Computed values

beta-Si3N4 in P63/m, Fe on Si's site, charge -2, 4 unpaired electrons, no free-carrier scattering, 1e20 defects/cm³, averaged over directions
functional: r2SCAN + T-matrix and Boltzmann transport
remark: this method missed its lab check on dopants that give free carriers; the defect's scattering is probably a little low; leaves out scattering by the defect's spin or reorientation; may not be converged in the phonon mesh; this method makes the pure crystal's conductivity far too high
defect-induced thermal resistivity at room temperature: 10 m K/kW